Calculated properties

compound  case  functional  remark  E$_{TS}$ − E(gas-phase reactant) [eV]
CH$_{3}$CH$_{2}$I* → CH$_{3}$CHI* + H* on ethylbenzene-precovered Mo(110) (1.7 molecules/nm²)  1.75 nm² cell, PhEt: ethylbenzene  RPBE//rev-vdW-DF2  the barrier may be far too high, as the path may not begin at the reactant's lowest pose; the layer rearranges into a higher form than its reference, and a lower one may exist; the search may have missed a lower arrangement of the layer; the path may rise further; any barrier to entering the layer is left out; only an estimate, as no saddle converged; further bonds break past the saddle; the top lies below the separated reactants or products  0.66
transfer of one hydrogen atom from NH$_{3}$* to the surface, leaving NH$_{2}$*, on Rh(211) initially covered with 1.7 Cp rings/nm²  in-plane cell area 1.78 nm²  rev-vdW-DF2  this method missed its lab check on clean surfaces' barriers; the search may have missed a lower arrangement of the layer; any barrier to entering the layer is left out  -0.18
O$_{2}$(ads) → 2 O(ads) on Ir(111) covered with 7.8 CO nm⁻²  in-plane cell area 1.03 nm²  optB88-vdW//rev-vdW-DF2  the same calculation in rev-vdW-DF2 missed its lab check on clean surfaces' barriers; any barrier to entering the layer is left out  -1.20
decomposition of surface-bound CH$_{3}$CH$_{2}$OH to surface-bound CH$_{3}$CHOH and H on Ru(0001) with 2.9 coadsorbed CH$_{2}$CHCH$_{2}$ per nm²  in-plane cell area 1.02 nm²  optB88-vdW//rev-vdW-DF2  the same calculation in rev-vdW-DF2 missed its lab check on clean surfaces' barriers; any barrier to entering the layer is left out  0.25